Calculated properties

A Ta-for-Sn substitution (TaSn) in D019 Ti₃Sn (1 of 6 replaced) was studied in PBEsol, where its energy of substitution equals 1.88 eV.

Within PBEsol, In substituting for Ga in La3Ga4Cl in I4/mcm (1 in 16) is found to have an energy of substitution of 0.38 eV.

Within PBEsol, a Mg-for-Zr substitution (MgZr) in scheelite-type zirconium(IV) silicate (1 of 8 replaced) is found to have an energy of substitution of 7.52 eV.

Within PET-OMat-S (machine-learned potential), an Y-for-La substitution (YLa) (next to 4 Ag and 8 Si) in orthorhombic La₂AgSi₃ in Fmmm (1 of 8 replaced) is found to have an energy of substitution of 0.25 eV.

Within TM, a Ta-for-Ti substitution (TaTi) in rhombohedral SnB₂TiO₆ in R-3 (1 of 4 replaced) (remark: doubtful: it includes the strain energy of another functional's geometry) is found to have an energy of substitution of 1.94 eV.

Within r²SCAN, a Sc-for-Ba substitution (ScBa) in hexagonal BaTaSe₃ in P6₃/mmc (1 of 6 replaced) is found to have an energy of substitution of 1.96 eV.

A Li-for-Si substitution (LiSi) in trigonal titanium disilicide in P3₂12 (1 of 18 replaced) was studied in PBEsol, where its energy of substitution equals 1.98 eV.

A Bi-for-Sb substitution (BiSb) (site 2 of 2) in monoclinic Ga₄As₃Sb in Cm (1 of 6 replaced) was studied in r²SCAN+D3(BJ)-ATM, where its energy of substitution equals 0.63 eV.

Within PBEsol, a Ca-for-Rb substitution (CaRb) in orthorhombic RbTe in Pbam (1 of 16 replaced) is found to have an energy of substitution of -0.08 eV.

Within PET-OMat-S (machine-learned potential), a Ta-for-In substitution (TaIn) in L12 Pt₃In in Pm-3m (1 of 8 replaced) is found to have an energy of substitution of -2.23 eV.

Within r²SCAN+SOC, Li substituting for Au (12-fold site) in MgAu5Bi in P4/mmm (1 in 20) (remark: doubtful: it includes the strain energy of another functional's geometry) is found to have an energy of substitution of -0.79 eV.

Within optB86b-vdW, a Sb-for-Si substitution (SbSi) (site 2 of 2) in trigonal dipalladium silicide in P31m (1 of 9 replaced) (remark: doubtful: it includes the strain energy of another functional's geometry) is found to have an energy of substitution of 0.74 eV.

A Bi-for-Sn substitution (BiSn) (site 2 of 3) in trigonal Sn₃PtS₃Se₅ in P3m1 (1 of 9 replaced) was studied in LDA (remark: doubtful: it includes the strain energy of another functional's geometry), where its energy of substitution equals 0.72 eV.

Sb substituting for Pb (site 2 of 3) in Pb3SnS4 in P21/m (1 in 12) was studied in PET-OMAD-S (machine-learned potential), where its energy of substitution equals 0.93 eV.

Within PBEsol, a Sb-for-Te substitution (SbTe) (4-fold site) in monoclinic K₂Te₅ in C2/m (1 of 20 replaced) is found to have an energy of substitution of 0.63 eV.

Within r²SCAN+rVV10, a Si-for-Ga substitution (SiGa) in tetragonal Y₂Cu₄GaAl₃ in P-4m2 (1 of 4 replaced) is found to have an energy of substitution of -0.17 eV.

A Rh-for-Cu substitution (RhCu) in tetragonal BaCu₂O₂ in I4₁/amd (1 of 12 replaced) was studied in HSE06, where its energy of substitution equals 1.29 eV.

A Pt-for-Pd substitution (PtPd) in monoclinic PdSn₄ in C2/m (1 of 6 replaced) was studied in PET-OMat-S (machine-learned potential), where its energy of substitution equals -0.08 eV.

Within PBEsol, a Sb-for-S substitution (SbS) in zinc-blende beryllium monosulfide (1 of 27 replaced) is found to have an energy of substitution of 4.77 eV.

Within vdW-DF-cx, a Bi-for-Si substitution (BiSi) in hexagonal La₃CuSiS₇ in P6₃ (1 of 4 replaced) (remark: doubtful: it includes the strain energy of another functional's geometry) is found to have an energy of substitution of 3.24 eV.

Within PBEsol, an Ag-for-Cu substitution (AgCu) in hexagonal BaMgCu₂ in P6₃/mmc (1 of 16 replaced) is found to have an energy of substitution of -0.34 eV.

A S-for-O substitution (SO) (site 3 of 4) in triclinic Rb₄CuSi₂O₇ in P-1 (1 of 14 replaced) was studied in r²SCAN, where its energy of substitution equals 2.54 eV.

Within MACE-MPA-0 (machine-learned potential), a Ga-for-Co substitution (GaCo) (12-fold site) in hexagonal Co₂Al₅ in P6₃/mmc (1 of 8 replaced) is found to have an energy of substitution of 1.85 eV.

Within PBEsol, a Sc-for-Ti substitution (ScTi) (site 2 of 2) in orthorhombic barium metatitanate in C222₁ (1 of 6 replaced) is found to have an energy of substitution of 1.71 eV.